First-principles data

PBEsol predicts that neutral V_In (next to 2 N and 2 P) in In2Al2N3P (space group Pm, No. 6) (biaxially strained by -2.4% in the (001) plane (ordered-cell indices), supercell of 32 atoms) has an average outward movement of the atoms coordinating the defect site of -0.293 Å and a largest host-atom relaxation distance of 0.674 Å.